{"compound": "Ca5MnPb3", "space_group": "P63/mcm", "method": "r2SCAN meta-GGA", "states at the Fermi level [per eV per atom]": 0.32}
{"compound": "Zr6IrSn2", "space_group": "P-62m, #189", "method": "r2SCAN meta-GGA", "states at the Fermi level [per eV per atom]": 0.93}